Computed values

| Crystal | Case | Method | Remark | log10(A/s⁻¹) at 900 °C (ZPE term included in A) |
|---|---|---|---|---|
| amorphous hydrogenated silicon carbonitride (a-SiCN:H) containing 39 at.% hydrogen (Si36N22C28H54 model) | reaction Si-H + NH3 → Si-NH2 + H2 of one molecule with one Si-H bond, at one 1.49 Å bond picked for a low product, with the attacked Si bonded to 1 H, 2 N and 1 C, and the leaving H to 1 Si | transition-state theory on r2SCAN+rVV10 | not checked against measurements; the glass is a bond-switching model; other bonds change too; no tunnelling or back reaction | 12.1 |